Calculated properties

the reaction IrCl(CO)3(g) + 2 Al(CH3)3(g) → IrAl(s) + Al(CH3)2Cl(g) + 3 CO(g) + 4 CH3(g) by RPBE//rev-vdW-DF2 (remark: this method missed its lab check, putting depositions too far uphill) -> electronic reaction energy 5.72 eV, reaction free energy with each gas at 1 bar (200 °C) 2.07 eV, reaction free energy with each gas at 1 bar (300 °C) 1.41 eV, reaction free energy with each gas at 1 bar (400 °C) 0.76 eV